Simulation summary

Compound, Symmetry, Case, Theory, Remark, Result
amorphous Ta₂O₅ with 4.7 OH per 100 Å² of surface, -, "reaction O-[C3H9Si]* + HfCl4 → O-HfCl3* + [C3H9Si]Cl at a full inhibitor layer of (dimethylamino)trimethylsilane (bound by SiMe3(NMe2) + H* → SiC3H9* + C2H7N; 3.9 per nm²), A = 1.27 nm², P = 10 Pa", transition-state theory on rev-vdW-DF2//r²SCAN+rVV10, not checked against measurements; a higher saddle may lie on the way; one patch of a glass that a learned potential made; the slab has a lower form; with estimated vibrations, "log10 of the net rate per site in s⁻¹, ignoring competing reactions (150 °C) -25.5; log10 of the net rate per site in s⁻¹, ignoring competing reactions (250 °C) -20.7; log10 of the net rate per site in s⁻¹, ignoring competing reactions (350 °C) -17.4"
"Cu/Cu(111), single adatom at a B-type step with alternating Cu and Al edge atoms", -, -, transition-state theory on RPBE with r²SCAN+rVV10's prefactor, "the same calculation in r2SCAN+rVV10 missed its lab check on barriers; the added element's arrangement is assumed; the prefactor is assumed, and may be tenfold off; only a scale, as the barrier is under 3 kT", rate per path of descending the step by exchange (400 °C) 1.7e+11 s⁻¹
polar orthorhombic zirconium(IV) oxide, -, Zr-site K (K_Zr), r2SCAN, this charge state isn't settled, "distance from the K atom to its nearest neighbour, O (charge +3) 2.42 Å; displacement of the K atom from the lattice site (charge +3) 0.65 Å; distance from the K atom to its nearest neighbour, O (charge 0) 2.39 Å; displacement of the K atom from the lattice site (charge 0) 0.42 Å; distance from the K atom to its nearest neighbour, O (charge -1) 2.39 Å; displacement of the K atom from the lattice site (charge -1) 0.36 Å"
"cleavage of the Si–C bond in Si(OH)₂F-CH₃, a molecular model of low-k organosilicate glass, by the F⁻ ion in water", -, "1 M etchant, 3 more waters treated explicitly, associative channel", ωB97M-V/SMD//B3LYP-D4, this method missed its lab check, "Gibbs energy barrier at 25 °C (largest rise from the reactants or any minimum reached first) 172.5 kJ/mol; log10 of the Eyring rate per bond in s⁻¹ (25 °C, 1 mol/L of etchant) -17.4; log10 of the second-order Eyring rate constant per bond in L mol⁻¹ s⁻¹ (25 °C, dilute limit) -17.4"
sublimation Cu2(iPr-amd)2(s) → Cu2(iPr-amd)2(g), -, "crystal of discrete molecules packed in C2/c, 4 f.u. in the primitive cell", r²SCAN-D4//rev-vdW-DF2, the same calculation in rev-vdW-DF2 missed its lab check on differences between like compounds, static sublimation energy (no vibrations) 134.0 kJ/mol; sublimation enthalpy at 298 K 130.3 kJ/mol; D4 dispersion part of the static sublimation energy 87.1 kJ/mol
non-crystalline In-Zn oxide of metal composition In:Zn = 2:1, -, "O atom (bonded to 2 In and 2 Zn; 3.74 Å from the defect) at an O vacancy holding one H (charge +1; as H on metal; the missing O was bonded to 3 In and 1 Zn; nearest metals Zn at 2.2 Å, In at 2.2 Å, In at 2.3 Å, In at 2.3 Å and Zn at 3.4 Å)", r2SCAN, such values missed their lab check; a learned potential made the glass, quadrupole coupling C_Q of ¹⁷O 2.29 MHz; field-gradient asymmetry η 0.39
gas-phase dissociative electron attachment e⁻ + Ni(CO)3(OH2) → Ni(CO)2(OH2)⁻ (as loosely held pieces) + CO, -, -, PBE0-D3(BJ)//ωB97X-D3(BJ), not checked against measurements; the double hybrid and the other functionals disagree, thermochemical threshold energy at 0 K 0.52 eV
nickel monoaluminide (NiAl), Pm-3m, "Clᵢ diffusion, exposed to Cl₂ at 1 bar, extrapolated from infinite dilution, ignoring compound formation", RPBE + harmonic transition-state theory on rescaled r²SCAN geometries and vibrations, "not checked against measurements; the small cell strains the interstitial, raising its energy; the small cell strains the saddle, raising its energy", log10 of the permeability in atoms/(m s) (100 °C) -60.2; log10 of the permeability in atoms/(m s) (400 °C) -25.4; log10 of the permeability in atoms/(m s) (800 °C) -9.3
low quartz (silicon(IV) oxide), -, "pair made of O-site N and O-site N (N_O–N_O), charge -1, spin 1/2, about C1 symmetry, nucleus: N with 2 Si at 1.67 Å, part of the defect and with the most spin", DD-PBE0 on HSE06 geometries, "HSE06, which gave the structure, may spread the hole too far", isotropic ¹⁴N hyperfine coupling a 21.9 MHz; axial ¹⁴N hyperfine coupling b (A∥ = a + 2b) 31.8 MHz; quadrupole coupling eQVzz/h of ¹⁴N 4.36 MHz; net spin on the atom (in its Voronoi cell) 0.664 electrons
gas-phase dissociation SnH2(iPr) → SnH2 + iPr, -, -, ωB97M-V//ωB97X-D3(BJ), not checked against measurements, bond dissociation energy at 0 K 1.39 eV
I-atom loss on electron ionization of gaseous YI₂(OH) (products: YI(OH)⁺ + I + 2 e⁻), -, -, PBE0-D3(BJ)//ωB97X-D3(BJ), not checked against measurements, thermochemical threshold energy at 0 K 9.94 eV
Mo(NH)(CO)₃* → MoN(CO)₃* + H* on the Mo/N-terminated β-Mo₂N(001) surface, -, -, r²SCAN+rVV10//rev-vdW-DF2, this method puts whole depositions too far uphill, reaction energy (each species adsorbed separately) 0.33 eV
elemental barium (Ba), Cmcm, "at the r2SCAN equilibrium geometry, lattice constants ordered a < c < b", r²SCAN + Boltzmann transport with a constant relaxation time, this method missed its lab check on Hall coefficients for a constant mean free path; the structure isn't fully relaxed; the lattice has imaginary phonons at 295 K in one or more functionals, ordinary weak-field Hall coefficient at 295 K (negative if electron-like) (field along a) 5.09 ×10⁻¹⁰ m³/C; ordinary weak-field Hall coefficient at 295 K (negative if electron-like) (field along b) 7.28 ×10⁻¹⁰ m³/C; ordinary weak-field Hall coefficient at 295 K (negative if electron-like) (field along c) 35.7 ×10⁻¹⁰ m³/C; ordinary weak-field Hall coefficient at 295 K (negative if electron-like) (averaged over directions) 16.0 ×10⁻¹⁰ m³/C
RuAl, Pm-3m, Cr on Al's site, RPBE, not checked against measurements; it's magnetic in only some functionals, "formation energy relative to that of Cr's most stable site (extreme Ru-rich limit, where a native defect costs no energy) 0.00 eV; formation energy relative to that of Cr's most stable site (extreme Al-rich limit, where a native defect costs no energy) 0.46 eV; formation energy relative to that of Cr's most stable site (chemical potentials midway between their two extremes) 0.00 eV"
the gas-phase dissociative ionization e⁻ + Rh(SiH3)(CO)2 → Rh(SiH3)(CO)⁺ + CO + 2 e⁻, -, -, r²SCAN-D4//ωB97X-D3(BJ), not checked against measurements, thermochemical threshold energy at 0 K 9.63 eV
gold interstitial in amorphous Ti₄₂C₁₇N₄₁, -, "largest interstitial voids as initial sites, relaxed, arithmetic mean over sites", PBEsol on r²SCAN geometries, the same calculation in r2SCAN missed its lab check; a learned potential made the glass; other atoms move most in some hops; single hops understate the barrier to diffusion, barrier of the easiest single hop 1.01 eV; solution energy at the easiest hop's saddle (against bulk Au) 2.08 eV